Simulation summary

[a collision-limit estimate on ωB97M(2)//PBE0-D3(BJ)] gas-phase reaction ZnMeBr → ZnBr + Me (remark: not checked against measurements): log10 of an upper bound on the high-pressure rate constant in s⁻¹ (200 °C) = -16.9, log10 of an upper bound on the high-pressure rate constant in s⁻¹ (300 °C) = -10.8, log10 of an upper bound on the high-pressure rate constant in s⁻¹ (400 °C) = -6.5
[ωB97X-D3(BJ)] gaseous SnEt2Cl2⁻, doublet, anion of: dichlorodiethyltin: zero-point energy = 3.585 eV
[LAK on r²SCAN geometries] InGaZnO4 (amorphous, low density, 4.75 g/cm³), O atom (bonded to 1 In and 3 Zn at 1.90 to 2.27 Å), defect-free quenched configuration #5 (remark: such values missed their lab check; a learned potential made the glass): quadrupole coupling C_Q of ¹⁷O = -1.23 MHz
[rev-vdW-DF2//r²SCAN+rVV10] fluorinated wurtzite ZnO(0001), with 5.6 bridging F per nm², after adsorbing 0.9 HF per nm², reaction HF(g) → HF(surface, split or whole), 1.08 nm² cell (remark: not checked against measurements; a rebuilt layer, which a real surface needn't reach; the polar slab has an unscreened field): mean reaction energy (from zero up to this coverage) = -1.50 eV
[LAK on r²SCAN geometries] amorphous In-Ga-Zn oxide (In:Ga:Zn = 5:1:6), O atom (bonded to 2 In and 2 Zn; 3.59 Å from the defect) at interstitial H (charge +1; as a hydroxyl; nearest metals Zn at 2.4 Å, Zn at 2.6 Å, In at 2.7 Å, In at 2.9 Å and Zn at 3.0 Å) (remark: such values missed their lab check; a learned potential made the glass): quadrupole coupling C_Q of ¹⁷O = -2.02 MHz
[rev-vdW-DF2//r²SCAN+rVV10] bixbyite-type In2O3(111) prefluorinated with 3.4 F/nm² in bridge sites, after uptake of 2.3 HF/nm², removal of one surface atom as H2O(g), simulation cell with a 1.78 nm² cross-section parallel to the surface (remark: not checked against measurements; a rebuilt layer, which a real surface needn't reach; an upper bound): removal energy (at the easiest site found, with any ligands taken from the surface) = 1.13 eV
[rev-vdW-DF2//r²SCAN+rVV10] methylated amorphous SiO2 (a model of SiOCH), with 2.8 Si-CH3 and 1.4 OH per nm², reaction O-[C4H12NSi]* + HfCl4 → O-HfCl3* + [C4H12NSi]Cl at a full inhibitor layer of bis(dimethylamino)dimethylsilane (bound by SiMe2(NMe2)2 + H* → SiC4H12N* + C2H7N; 0.7 per nm²), 1.45 nm² cell (remark: not checked against measurements; one patch of a glass that a learned potential made; the slab may have a lower form): transition-state energy (relative to the separated reactants) = 1.42 eV, activation barrier (from the adsorbed state) = 1.84 eV, reaction energy (from the separated reactants to the adsorbed products) = -0.53 eV, reaction energy (from the separated reactants to the separated products) = 0.13 eV
[r²SCAN+rVV10] bare tungsten(110), HfI4 adsorbed on a full inhibitor layer of acetic acid (bound by AcOH → C2H3O2* + ½ H2; 7.4 per nm²), cell footprint 1.48 nm² (remark: not checked against measurements): molecular adsorption energy (negative if bound) = -0.51 eV